Calculated properties

DFT (r2SCAN) run on TaNb6Zn [No. 200] finished: density of states at the Fermi level with spin-orbit coupling = 1.12 per eV per atom, cohesive energy E_c including the spin-orbit interaction = 5.90 eV/atom
DFT (r2SCAN) run on Ba3CuAu3 [No. 44] finished: density of states at the Fermi level with spin-orbit coupling = 0.60 per eV per atom
DFT (r2SCAN) run on Sr3Ta2O2N4 [No. 139] finished: density of states at the Fermi level with spin-orbit coupling = 0.11 per eV per atom
DFT (r2SCAN) run on Ir4CuAl5 [No. 123] finished: density of states at the Fermi level with spin-orbit coupling = 0.19 per eV per atom, cohesive energy E_c including the spin-orbit interaction = 5.60 eV/atom